Ca₂MoO₅ (C2), gap: HSE06, wavelength: 589, thickness: 500; r2SCAN; calculated Kane energy at the minimum direct band gap 0.00 eV
Cu2NiSiO5 (C2/m), gap: HSE06, wavelength: 589, thickness: 500; r2SCAN+U; calculated Kane energy at the minimum direct band gap 0.02 eV
Mg₂ZnS₃ (Cmc2₁), gap: HSE06, wavelength: 589, thickness: 500; r2SCAN; calculated Kane energy at the minimum direct band gap 3.91 eV
chalcopyrite AgInS2 (I-42d), gap: HSE06, wavelength: 589, thickness: 500; r2SCAN; calculated Kane energy at the minimum direct band gap 1.73 eV
CuAu-ordered Ga₂AsP, gap: HSE06, wavelength: 589, thickness: 500; r2SCAN; calculated Kane energy at the minimum direct band gap 8.60 eV
MnGa₂Se₄ (I4̄), gap: HSE06, wavelength: 589, thickness: 500; r2SCAN; calculated Kane energy at the minimum direct band gap 1.81 eV
ZnIn₂SnO₆ (Ibca), gap: HSE06, wavelength: 589, thickness: 500; r2SCAN; calculated Kane energy at the minimum direct band gap 0.00 eV
ZrSnO4 (Cmmm), gap: HSE06, wavelength: 589, thickness: 500; r2SCAN; calculated Kane energy at the minimum direct band gap 0.00 eV